## Ag2CuAsO4 (P1)
r2SCAN results
vibrational free energy at 50 K: 53 meV per atom
vibrational free energy at 100 K: 49 meV per atom
vibrational free energy at 200 K: 31 meV per atom
vibrational free energy at 298 K: 5 meV per atom
vibrational free energy at 600 K: -113 meV per atom
vibrational free energy at 1000 K: -326 meV per atom

## orthorhombic Zn2SnGeN4 (Pmn21), mobile holes (h⁺)
HSE06 + SOC results
Seebeck coefficient S at T = 600 K and doping concentration 1e+18 cm⁻³: 632 μV K⁻¹
Seebeck coefficient S at T = 600 K and doping concentration 1e+19 cm⁻³: 435 μV K⁻¹
Seebeck coefficient S at T = 600 K and doping concentration 1e+20 cm⁻³: 248 μV K⁻¹
Seebeck coefficient S at T = 600 K and doping concentration 1e+21 cm⁻³: 124 μV K⁻¹

## monoclinic PbTi2O6 (C2/m)
r2SCAN results
static dielectric constant κ: 33.4

## monoclinic Sr2ZnTeO6 (C2/m), CB electrons
r2SCAN + SOC results
Seebeck coefficient S at T = 900 K and doping concentration 1e+18 cm⁻³: -506 μV K⁻¹
Seebeck coefficient S at T = 900 K and doping concentration 1e+19 cm⁻³: -310 μV K⁻¹
Seebeck coefficient S at T = 900 K and doping concentration 1e+20 cm⁻³: -134 μV K⁻¹